Calculated properties

hydroxylated monoclinic HfO2(-111) surface (2.3 terminal OH/nm², 2.3 bridging OH/nm²), Br atom (bonded to Br; accepting an H bond from O) of intact adsorbed Br2, coverage 0.76 per nm² | r²SCAN ΔSCF on r²SCAN+rVV10 geometries (remark: not checked against measurements) | core-level Br 3d5/2 binding-energy shift (relative to Br bonded to Br in gaseous Br2) -2.97 eV | initial-state part of the Br 3d5/2 shift (relative to Br bonded to Br in gaseous Br2) -1.04 eV | final-state (screening) part of the Br 3d5/2 shift (relative to Br bonded to Br in gaseous Br2) -1.93 eV